We ran TPSS on Ag2B2Te2SSe (space group C2) (remark: doubtful: the cell and its end members may not have kept one structure) and found that its energy of mixing from Ag2B2S3Se and Ag2B2Te3Se in the C2 structure is 0.135 meV/atom.